Calculated properties

When Al at the Ge position (Al_Ge) in Mn₃Ge in P6₃/mmc (1 in 6) is calculated with GGA-PBE, the lattice parameter along the a axis is 5.166 Å, the cell length c is 4.174 Å, the mean dopant-site bond length (CN = 12) is 2.593 Å and the ΔV/V (per-atom volumes) is 0.247 %.